Crystal, Symmetry, Case, Theory, Remark, Result
C₆H₉N₃S₂, "P2₁, no. 4", (001)-plane biaxial strain: -1.2%, rVV10, doubtful, mh* (harmonic average over directions) 3.595 m_0
ordered NaSi₀.₇₅Ge₀.₂₅, "Pmm2, no. 25", (010)-plane biaxial strain: +0.5%, r2SCAN-L, -, theoretical band gap 0.0 eV